DFT results

diffusion of the pair of substitutional W and a vacancy on Ni sites along the Σ3 (112)[1-10] symmetric tilt grain boundary in CsCl-type NiAl by PBEsol (remark: not checked against measurements) => ΔE_seg (reference: same defect in bulk NiAl, negative = segregation favored) -0.51 eV
diffusion of the Ni vacancy along the coincidence interface of NiAl(110) with N-terminated wurtzite AlN(000-1), matched at 8:11 surface cells, rotated by 12.4°, AlN strained by 3.7% and -2.7% by PBEsol (remark: the same calculation in r2SCAN missed its lab check; an idealized interface) => ΔE_seg (reference: same defect in bulk NiAl, negative = segregation favored) -1.04 eV